{"formula": "Ca2Pd2In3 intermetallic", "case": "(110)-oriented film, thickness t ≈ 8 Å (ordered-cell indices)", "xc": "hybrid DFT (HSE06)", "DOS near EF (about ±0.2 eV) [states/eV per atom]": 0.423}
{"formula": "Ni3Fe", "sg": "P63/mmc", "case": "(0001) surface, 8.0 Å film", "xc": "SCAN+rVV10", "DOS near EF (about ±0.2 eV) [states/eV per atom]": 0.633, "spin polarisation near the Fermi level [%]": -54.80, "max. atomic spin moment ms [μ_B]": 3.211}
{"formula": "monoclinic zirconium molybdenum nitride (Zr2MoN3)", "sg": "C2/m, #12", "case": "(100) face, 5.7 Å thick film", "xc": "hybrid DFT (HSE06)", "DOS near EF (about ±0.2 eV) [states/eV per atom]": 0.203}
{"formula": "orthorhombic Pd2PtSn2 intermetallic", "sg": "Cmc21, #36", "case": "(100) face, 4.3 Å thick film", "xc": "r2SCAN+D3(BJ)-ATM", "DOS near EF (about ±0.2 eV) [states/eV per atom]": 0.569}
{"formula": "tetragonal AgCuSn intermetallic", "sg": "I4/mmm, #139", "case": "(100) face, 8.2 Å thick film", "xc": "DFT-PBEsol", "remark": "doubtful: the cells may differ in a second way, such as a distortion that only some of them made, so their differences needn't come from the stated change", "DOS near EF (about ±0.2 eV) [states/eV per atom]": 0.385}
{"formula": "tetragonal CaZn3Ga intermetallic", "sg": "I4mm, #107", "case": "(100) face, 8.3 Å thick film", "xc": "SCAN+rVV10", "DOS near EF (about ±0.2 eV) [states/eV per atom]": 0.380}
{"formula": "monoclinic barium iridium oxide (Ba6IrO2)", "sg": "C2/m, #12", "xc": "SOGGA", "DOS near EF (about ±0.2 eV) [states/eV per atom]": 0.723}
{"formula": "trigonal NbV5 intermetallic", "sg": "P-3m1, #164", "case": "(10-10) face, 11.1 Å thick film", "xc": "DFT (r2SCAN)", "DOS near EF (about ±0.2 eV) [states/eV per atom]": 1.523}
{"formula": "tetragonal YZn2Ga2 intermetallic", "sg": "I4/mmm, #139", "case": "(100) face, 6.1 Å thick film", "xc": "hybrid DFT (HSE06)", "remark": "doubtful", "DOS near EF (about ±0.2 eV) [states/eV per atom]": 0.427}
{"formula": "tetragonal Co3Pt5 intermetallic", "sg": "P4/mmm, #123", "case": "(110) face, 9.5 Å thick film", "xc": "hybrid DFT (HSE06)", "remark": "doubtful: the cells may be in different spin or electronic states, so their differences needn't come from the stated change", "DOS near EF (about ±0.2 eV) [states/eV per atom]": 0.273, "spin polarisation near the Fermi level [%]": -13.37, "max. atomic spin moment ms [μ_B]": 2.560}
{"formula": "L12 Mn3Sb (111)", "case": "8.7 Å thick film", "xc": "LDA+SOC", "DOS near EF (about ±0.2 eV) [states/eV per atom]": 1.304, "max. atomic spin moment ms [μ_B]": 2.792, "maximum magnitude of the site-projected orbital moment [μ_B]": 0.031}
{"formula": "tetragonal Au4Ag5 intermetallic", "sg": "I4/mmm, #139", "case": "(110) face, 12.2 Å thick film", "xc": "DFT-PBEsol", "DOS near EF (about ±0.2 eV) [states/eV per atom]": 0.302}
{"formula": "tetragonal Ir4Ni5 intermetallic", "sg": "I4/mmm, #139", "case": "(100) face, 7.8 Å thick film", "xc": "DFT (r2SCAN)", "DOS near EF (about ±0.2 eV) [states/eV per atom]": 1.155, "spin polarisation near the Fermi level [%]": -21.18, "max. atomic spin moment ms [μ_B]": 0.994}
{"formula": "RbMnSe2", "sg": "I-4m2", "case": "(100) surface, 3.9 Å film", "xc": "DFT-PBEsol", "DOS near EF (about ±0.2 eV) [states/eV per atom]": 0.270, "spin polarisation near the Fermi level [%]": 99.96, "max. atomic spin moment ms [μ_B]": 3.481}
{"formula": "Hf3Ta2S2Se8", "sg": "Cm", "case": "sheet, 1 layer", "xc": "DFT (LDA)", "DOS near EF (about ±0.2 eV) [states/eV per atom]": 0.393}
{"formula": "orthorhombic MnPt3Cu intermetallic", "sg": "Cmcm, #63", "case": "(001) face, 7.7 Å thick film", "xc": "hybrid DFT (HSE06)", "remark": "not the ground state", "DOS near EF (about ±0.2 eV) [states/eV per atom]": 0.362, "spin polarisation near the Fermi level [%]": -4.15, "max. atomic spin moment ms [μ_B]": 4.531}
{"formula": "tetragonal barium iridium arsenide (BaIr2As2)", "sg": "I4/mmm, #139", "xc": "DFT (r2SCAN)", "DOS near EF (about ±0.2 eV) [states/eV per atom]": 0.514}
{"formula": "tetragonal zirconium platinum germanide (Zr2PtGe2)", "sg": "P4/mbm, #127", "case": "(100) face, 9.8 Å thick film", "xc": "DFT-PBEsol", "DOS near EF (about ±0.2 eV) [states/eV per atom]": 0.660}
{"formula": "tetragonal CaLa4Zn5 intermetallic", "sg": "P4/mmm, #123", "case": "(110) face, 10.4 Å thick film", "xc": "DFT (r2SCAN)", "DOS near EF (about ±0.2 eV) [states/eV per atom]": 0.733}
{"formula": "V2S3", "sg": "R-3c", "case": "(10-11) surface, 9.3 Å film", "xc": "DFT-PBEsol", "DOS near EF (about ±0.2 eV) [states/eV per atom]": 0.807}
{"formula": "hexagonal yttrium manganese arsenide (Y6MnAs2)", "sg": "P-62m, #189", "case": "(10-10) face, 20.2 Å thick film", "xc": "DFT-PBEsol", "DOS near EF (about ±0.2 eV) [states/eV per atom]": 0.882, "spin polarisation near the Fermi level [%]": 12.52, "max. atomic spin moment ms [μ_B]": 2.082}
{"formula": "orthorhombic NiAsS (010)", "sg": "Pca21, #29", "case": "5.6 Å thick film", "xc": "hybrid DFT (HSE06)", "DOS near EF (about ±0.2 eV) [states/eV per atom]": 0.548}
{"formula": "tetragonal barium palladium silicide (BaPdSi3)", "sg": "I4mm, #107", "case": "(100) face, 8.7 Å thick film", "xc": "AM05", "remark": "doubtful", "DOS near EF (about ±0.2 eV) [states/eV per atom]": 0.370}
{"formula": "VMn5Ga4", "sg": "P4/mmm", "xc": "DFT (r2SCAN)", "remark": "doubtful", "DOS near EF (about ±0.2 eV) [states/eV per atom]": 0.603, "spin polarisation near the Fermi level [%]": -30.69, "max. atomic spin moment ms [μ_B]": 3.173}
{"formula": "tetragonal TiNi4Cu3 intermetallic", "sg": "I4/mmm, #139", "xc": "MS1", "DOS near EF (about ±0.2 eV) [states/eV per atom]": 0.652}
{"formula": "LaIrAl", "case": "(010) film, about 8 Å thick (on the ordered crystal's own axes), with Sb for the outermost Al", "xc": "hybrid DFT (HSE06)", "DOS near EF (about ±0.2 eV) [states/eV per atom]": 0.381}
{"formula": "tetragonal zirconium indium telluride (ZrInTe)", "sg": "I4/mmm, #139", "case": "(100) face, 8.0 Å thick film", "xc": "DFT (r2SCAN)", "remark": "doubtful", "DOS near EF (about ±0.2 eV) [states/eV per atom]": 0.654}
{"formula": "tetragonal yttrium nickel zinc silicide (YNiZnSi2)", "sg": "I-4m2, #119", "case": "(100) face, 3.9 Å thick film", "xc": "DFT-PBEsol", "DOS near EF (about ±0.2 eV) [states/eV per atom]": 0.407}
{"formula": "ScNi5Al4", "sg": "P4/mmm", "case": "(110) surface, 8.2 Å film", "xc": "LDA (VWN)", "DOS near EF (about ±0.2 eV) [states/eV per atom]": 0.561}
{"formula": "CaPdIn2", "case": "(001) film, about 8 Å thick", "xc": "LDA (VWN)", "DOS near EF (about ±0.2 eV) [states/eV per atom]": 0.695}
{"formula": "PtAu", "sg": "Cmmm", "case": "(100) surface, 8.3 Å film", "xc": "EV93", "remark": "doubtful", "DOS near EF (about ±0.2 eV) [states/eV per atom]": 0.943}
{"formula": "monoclinic AgZn4 intermetallic", "sg": "C2/m, #12", "case": "(110) face, 10.5 Å thick film", "xc": "DFT (LDA)", "DOS near EF (about ±0.2 eV) [states/eV per atom]": 0.288}